Calculated properties

Task: estimate the r2SCAN molecular dynamics result for the recoil ejection of MgF from the surface of fluorinated MgO(111), with 13.1 bridging F per nm² (kick along the outward normal to the group MgF as a whole with ligands that it shared with its neighbours, which has 3 Mg-O, 2 Mg-F and 2 F-Mg bonds to the surface and whose Mg lies 0.96 Å below the highest atom, 0.91 nm² cell at 0 K, one trajectory after a recoil of 14.01 eV).
Answer: strongest force attracting the MgF species back towards the surface 4.25 eV/Å, increase in MgF height at maximum force F_max 0.630 Å, θ of ejected MgF (from the normal, on clearing the surface) 29 deg, in-plane translational energy of MgF on leaving the surface 0.42 eV, KE_rot + KE_vib of MgF as it clears the surface 0.91 eV and slab KE as the MgF fragment clears the surface 1.27 eV